Simulation summary

orthorhombic RbInTe(101) in Pnma by r²SCAN => surface energy per unit area 0.15 J/m2
hexagonal Mg$_3$BN$_3$(20$\bar{2}$1) by r²SCAN (remark: may be polar) => surface energy per unit area 1.37 J/m2
(010)-oriented MnNbOF5·4H2O surface in P21, #4 by r2SCAN+U+rVV10 => surface energy per unit area 0.20 J/m2
monoclinic S$_2$N$_2$(011) in P2$_1$/c by r2SCAN+rVV10 => surface energy per unit area 0.17 J/m2
tetragonal Ga$_4$GeSb$_2$Se(110) in I$\bar{4}$ by r²SCAN => surface energy per unit area 0.63 J/m2
orthorhombic HfTi$_2$N$_4$(023) in Cmcm by r2SCAN+rVV10 => surface energy per unit area 1.98 J/m2
wurtzite-derived Zn$_3$WN$_4$(230) by r²SCAN => surface energy per unit area 1.07 J/m2
triclinic Fe$_7$Co$_4$Ga(001) in P$\bar{1}$ by r²SCAN => surface energy per unit area 2.29 J/m2
KHS3 in P21, (120) surface by r2SCAN+rVV10 => surface energy per unit area 0.28 J/m2
orthorhombic V$_4$GaC$_2$(023) in Cmcm by r²SCAN => surface energy per unit area 2.47 J/m2
triclinic C$_{22}$H$_4$O$_2$F$_8$(10$\bar{2}$) in P$\bar{1}$ by r2SCAN+rVV10 => surface energy per unit area 0.13 J/m2
Nd3Cu3Bi4 in I-43d, (411) surface by r²SCAN => surface energy per unit area 0.96 J/m2
orthorhombic SrCo$_2$H$_6$(210) in Pmma by r²SCAN => surface energy per unit area 0.67 J/m2
monoclinic ZnRuO$_4$(11$\bar{1}$) in P2/c by r²SCAN => surface energy per unit area 0.65 J/m2
monoclinic Ca$_2$CrNbO$_6$(11$\bar{3}$) in P2$_1$/c by r²SCAN => surface energy per unit area 1.49 J/m2
orthorhombic Sc$_2$Ni$_3$Ge$_5$(061) in Cmc2$_1$, nonmagnetic calculation by r²SCAN (remark: perhaps lowered by a distortion) => surface energy per unit area 1.13 J/m2
orthorhombic Hf$_2$NbAl(110) in Cmcm by r²SCAN => surface energy per unit area 1.97 J/m2
orthorhombic CaNbO$_3$(121) by GGA-PBEsol => surface energy per unit area 1.40 J/m2
tetragonal MgFePt$_6$(113) in P4/mmm by r²SCAN => surface energy per unit area 1.95 J/m2
cubic LiHoPd$_6$O$_8$(111) in Pm$\bar{3}$ by r2SCAN+rVV10 => surface energy per unit area 1.65 J/m2
KWSbO6 in Ima2, (013) surface by r²SCAN (remark: perhaps lowered by a distortion) => surface energy per unit area 0.99 J/m2
In2Te2S in Imm2, (141) surface by r2SCAN+rVV10 => surface energy per unit area 0.47 J/m2
ZnGeAsP in I212121, (211) surface by r²SCAN => surface energy per unit area 0.85 J/m2
Li3Ni4SbO8 in C2/m, (100) surface by r²SCAN (remark: may be polar) => surface energy per unit area 1.14 J/m2